DFT results

Calculations on the (20-1) face of Zn(N$_{3}$)$_{2}$ (zinc azide) (C2) (top layer half a layer of N, then N) with r²SCAN yield a mean surface excess energy per unit area of 0.27 J/m2 and a mean tensile surface stress averaged over in-plane directions of 0.4 N/m.
With r²SCAN, we obtain for the (100) face of Ni$_{3}$Cu (P4/mmm) (top layer NiCu, then 2 Ni and, on the other side, top layer 2 Ni, then NiCu) a mean surface excess energy per unit area of 2.38 J/m2 and a mean tensile surface stress averaged over in-plane directions of 1.8 N/m.
Calculations on the (101) surface of chalcopyrite ZnSnP2 (I-42d) (ending in half a plane of Zn over P) with r²SCAN yield a mean surface excess energy per unit area of 0.94 J/m2 and a mean tensile surface stress averaged over in-plane directions of 0.9 N/m.
Calculations on the (001) face of LuPt$_{2}$Si$_{2}$ (P4/nmm) (top layer Pt, then 2 Si and, on the other side, top layer Lu, then Si) with r²SCAN yield a mean surface excess energy per unit area of 1.89 J/m2 and a mean tensile surface stress averaged over in-plane directions of 1.1 N/m.
With r²SCAN, we obtain for the (10-10) face of TiGe$_{2}$ (titanium digermanide) (P6$_{2}$22) (top layer Ti, then 2 Ge and, on the other side, top layer 2 Ge, then Ge) a mean surface excess energy per unit area of 1.47 J/m2 and a mean tensile surface stress averaged over in-plane directions of 0.6 N/m.
Calculations on the (01-12) face of CuGaTe$_{2}$ (copper gallium telluride) (R3m) (top layer Te, then Te and Ga and, on the other side, top layer Cu, then Ga) with r2SCAN+rVV10 yield a mean surface excess energy per unit area of 0.47 J/m2 and a mean tensile surface stress averaged over in-plane directions of 0.4 N/m.
Calculations on the (001) face of YCu$_{2}$Sn$_{2}$ (P4/nmm) (top layer Y, then Sn and, on the other side, top layer Cu, then 2 Sn) with r²SCAN yield a mean surface excess energy per unit area of 0.95 J/m2 and a mean tensile surface stress averaged over in-plane directions of -0.4 N/m.
With r²SCAN, we obtain for the (0001) face of NbMnGe (P-62m) (top layer Nb$_{3}$Ge, then Mn$_{3}$Ge$_{2}$ and, on the other side, top layer Mn$_{3}$Ge$_{2}$, then Nb$_{3}$Ge) a mean surface excess energy per unit area of 2.21 J/m2 and a mean tensile surface stress averaged over in-plane directions of 1.4 N/m.
Calculations on the (110) face of Mg$_{2}$Ir$_{5}$AlB$_{2}$ (P4/mbm) (top layer 2 Al, then MgIr$_{2}$ and, on the other side, top layer MgIr$_{2}$, then B) with r²SCAN yield a mean surface excess energy per unit area of 2.28 J/m2 and a mean tensile surface stress averaged over in-plane directions of 2.1 N/m.
Calculations on the (110) face of ZnBe$_{3}$Se$_{4}$ (P-43m) (top layer Se, then 2 Be and, on the other side, top layer ZnBeSe$_{2}$, then Se) with r²SCAN yield a mean surface excess energy per unit area of 0.49 J/m2, an energy of the lowest unoccupied surface state below the CBM of 0.37 eV and a mean tensile surface stress averaged over in-plane directions of 0.5 N/m.
Calculations on the (10-11) surface of Fe6Si (R-3m) (ending in Fe over Fe and Si and, on the other side, ending in Fe over Fe, Fe, Fe and Si) with r²SCAN yield a mean surface excess energy per unit area of 2.57 J/m2 and a mean tensile surface stress averaged over in-plane directions of 1.4 N/m.
With r2SCAN+rVV10, we obtain for the (102) face of Cu$_{3}$In$_{3}$SiSe$_{8}$ (P-4) (top layer Se, then Cu and CuSiSe and, on the other side, top layer Se, then Cu and In$_{2}$Se$_{3}$) a mean surface excess energy per unit area of 0.64 J/m2 and a mean tensile surface stress averaged over in-plane directions of 0.4 N/m.